Calculated properties

With LAK on r²SCAN geometries, we obtain for MgZnO₂ (Pmc2₁) with Ce replacing 3.12% of the Mg atoms, a dopant density of 6.6×10²⁰ cm⁻³ (ordered alloy, periodic dopants in charge state q = 0, undoped lattice parameters from r2SCAN, w/o SOC) (remark: the same calculation in HSE06 missed its lab check) an optical effective mass along a of the undoped host in the rigid-band approximation at the same electron concentration of 0.432 m₀, a m*_opt along b (rigid-band model of the undoped host at the same electron density) of 0.449 m₀ and a free-carrier optical mass for light polarised along c (rigid-band host, equal electron concentration) of 0.442 m₀.
With r2SCAN meta-GGA, we obtain for MgZnO2 (Pmc21) with Si on 6.25% of the Zn sites (1.3×10²¹ cm⁻³) (ordered alloy, periodic array of neutral dopants, at the undoped r2SCAN lattice, no spin-orbit coupling) (remark: the same calculation in HSE06 missed its lab check) an optical effective mass along a of the undoped host in the rigid-band approximation at the same electron concentration of 0.591 m₀, a m*_opt along b (rigid-band model of the undoped host at the same electron density) of 0.612 m₀ and a free-carrier optical mass for light polarised along c (rigid-band host, equal electron concentration) of 0.599 m₀.